DD-PBE0 on HSE06 geometries predicts that a nearest-neighbor Y_Al–v_Al pair in w-aluminum nitride (charge -2, spin 1/2, about Cs symmetry, nucleus: N with 3 Al at 1.86 Å, with the most spin) has an a_iso(¹⁴N) of 25.1 MHz, a dipolar hyperfine coupling T of ¹⁴N (A∥ = A_iso + 2T) of 36.5 MHz, a ¹⁴N quadrupole coupling constant e²qQ/h of 5.13 MHz and an atomic spin population (Voronoi partitioning) of 0.783 electrons. DFT-HSE06 gives Ti_B in boron nitride (BN) (F-43m, cubic) (charge -1, spin 1, about Td symmetry, nucleus: N with 3 B at 1.49 Å and 1 Ti at 1.89 Å, 1.89 Å from the atom with the most spin, mean of 4 alike) an a_iso(¹⁴N) of -3.06 MHz, a dipolar hyperfine coupling T of ¹⁴N (A∥ = A_iso + 2T) of -0.04 MHz, a ¹⁴N quadrupole coupling constant e²qQ/h of -3.41 MHz, an asymmetry parameter of the electric-field-gradient (EFG) tensor of 0.00, an atomic spin population (Voronoi partitioning) of 0.041 electrons and an atomic s spin population ρ_s (PAW sphere) of -0.002 electrons. DFT-HSE06 gives Pd on Si's site in β-Si3N4 (P63/m) (charge -2, spin 1, about Cs symmetry, nucleus: N with 2 Si at 1.65 Å and 1 Pd at 2.06 Å, 2.06 Å from the atom with the most spin) an a_iso(¹⁴N) of 22.6 MHz, a dipolar hyperfine coupling T of ¹⁴N (A∥ = A_iso + 2T) of 4.42 MHz, a ¹⁴N quadrupole coupling constant e²qQ/h of -2.16 MHz, an asymmetry parameter of the electric-field-gradient (EFG) tensor of 0.26, an atomic spin population (Voronoi partitioning) of 0.176 electrons and an atomic s spin population ρ_s (PAW sphere) of 0.017 electrons. DD-PBE0 on HSE06 geometries gives Al on Ga's site next to Li on Ga's site in wurtzite GaN (P63mc) (charge -1, spin 1/2, about C1 symmetry, nucleus: N with 4 Ga at 1.95 to 1.96 Å, 2.99 Å from the atom with the most spin, the lower in isotropic coupling's size of 2 such) an a_iso(¹⁴N) of 3.58 MHz, a dipolar hyperfine coupling T of ¹⁴N (A∥ = A_iso + 2T) of 2.58 MHz, a ¹⁴N quadrupole coupling constant e²qQ/h of 0.21 MHz and an atomic spin population (Voronoi partitioning) of 0.045 electrons.